Calculated properties

* RbTaOCl$_4$ [P2/c, No. 13]: a symmetry test for piezoelectricity magnitude of the longitudinal piezoelectric coefficient d$_{33}$ along c 0.0 pC/N, max. k_t² 0.0 %, maximum longitudinal piezoelectric strain coefficient 0.0 pC/N, e$_{33}$,max 0.00 C/m², maximum effective transverse piezoelectric coefficient e$_{31}$,f 0.00 C/m², piezoelectric voltage coefficient g$_{33}$ along the direction of its maximum 0 mV m/N
* LiMgPS$_4$ [I-4, No. 82]: r²SCAN, for one domain at 0 K magnitude of the longitudinal piezoelectric coefficient d$_{33}$ along c 0.0 pC/N
* LiTaO$_2$ [P6$_3$/mmc, No. 194]: a symmetry test for piezoelectricity magnitude of the longitudinal piezoelectric coefficient d$_{33}$ along c 0.0 pC/N, max. k_t² 0.0 %, maximum longitudinal piezoelectric strain coefficient 0.0 pC/N, e$_{33}$,max 0.00 C/m², maximum effective transverse piezoelectric coefficient e$_{31}$,f 0.00 C/m², piezoelectric voltage coefficient g$_{33}$ along the direction of its maximum 0 mV m/N
* Ca2MgGaN3 [Cm]: LDA, for one domain at 0 K magnitude of the longitudinal piezoelectric coefficient d$_{33}$ along c 0.9 pC/N